Simulation summary

## HfN<sub>3</sub>Ti<sub>2</sub> (I4/mmm), (110)-oriented surface, slab thickness = 6.5 Å
MACE-MPA-0 (machine-learned potential) results
surface energy: 1.39 J/m2

## m-zirconia, (001)-oriented surface, slab thickness = 10.4 Å
r²SCAN results
remark: doubtful: it includes the strain energy of another functional's geometry
surface energy: 1.55 J/m2
lab value: ZrO2 (monoclinic, P21/c): mean surface energy 2.9 J/m² (surface enthalpy, hydrated surface, averaged over facets, calorimetry on nanoparticles)

## CoNiSi<sub>2</sub> (Pmn2<sub>1</sub>), (100)-oriented surface, slab thickness = 6.3 Å
MACE-MPA-0 (machine-learned potential) results
surface energy: 2.04 J/m2

## CoMnNi<sub>2</sub> (Pmmm), (110)-oriented surface, slab thickness = 4.1 Å
GGA-PBEsol results
remark: not the ground state; doubtful
surface energy: 2.15 J/m2

## Al<sub>3</sub>Hf<sub>2</sub> (Fdd2), (100)-oriented surface, slab thickness = 7.1 Å
LDA results
remark: doubtful: it includes the strain energy of another functional's geometry
surface energy: 2.11 J/m2

## MgSb2O6 (P42/mnm), (100) surface, 7.0 Å film
GGA-PBEsol results
surface energy: 1.29 J/m2

## Ga2Al3As5 (Cm), (11-20) surface, 6.0 Å film
GGA-PBEsol results
surface energy: 0.81 J/m2

## Mo<sub>5</sub>W<sub>2</sub> (C2/m), (100)-oriented surface, slab thickness = 4.7 Å
LDA results
remark: doubtful: it includes the strain energy of another functional's geometry
surface energy: 3.89 J/m2

## ZrTiSi2 (P21/m), (010) surface, 5.6 Å film
GGA-PBEsol results
remark: doubtful: it includes the strain energy of another functional's geometry
surface energy: 2.05 J/m2

## Cu2GeSe3 (Cc), (010) surface, 11.9 Å film
r²SCAN results
surface energy: 0.41 J/m2

## HfZr2CN2 (I4mm), (110) surface, 9.2 Å film
GGA-PBE results
surface energy: 1.41 J/m2

## vanadium (Im-3m), (110)-oriented surface, slab thickness = 16.7 Å
vdW-DF-C09 results
surface energy: 3.03 J/m2
lab value: V (bcc, Im-3m): mean surface energy 2.5 J/m²

## MgSn2O3 (P21/m), (010) surface, 6.0 Å film
MACE-MPA-0 (machine-learned potential) results
surface energy: 0.53 J/m2

## CsCl-type MgSc, (110)-oriented surface, slab thickness = 15.1 Å
r²SCAN results
surface energy: 1.18 J/m2

## Hf<sub>5</sub>N<sub>6</sub>Zr (C2/m), (100)-oriented surface, slab thickness = 9.7 Å
GGA-PBE results
surface energy: 2.69 J/m2

## CoCu2 (C2/m), (110) surface, 4.7 Å film
PET-OMat-S (machine-learned potential) results
surface energy: 1.96 J/m2